Computed values

formula  system  method  remark  result
c-Si  Si–Ge complex (Si_i–Ge_Si), charge -1, spin 1/2, about Cs symmetry, nucleus: Si with 4 Si at 2.33 to 2.35 Å, 3.99 Å from the atom with the most spin, mean of 2 alike  hybrid DFT (HSE06)  probably depends on the cell's size; sensitive to the k-mesh  Voronoi spin population of the atom 0.009 electrons; local s-channel spin population (PAW-sphere projection) 0.004 electrons; PAW-sphere p spin population of the atom 0.001 electrons
baddeleyite-type HfO2  Ru atom occupying a Hf lattice site (RuHf), charge +1, spin 3/2, about C1 symmetry, nucleus: Hf with 7 O at 2.03 to 2.22 Å, 3.18 Å from the atom with the most spin  DD-PBE0 on HSE06 geometries  -  Voronoi spin population of the atom 0.002 electrons
4H-SiC  Cr atom occupying a Si lattice site (CrSi), 4H polytype, charge 0, spin 1, on the quasi-cubic site of Si, about C3v symmetry, nucleus: Si with 4 C at 1.88 to 1.90 Å, 3.12 Å from the atom with the most spin, mean of 3 alike  r2SCAN on HSE06 geometries  -  Voronoi spin population of the atom 0.010 electrons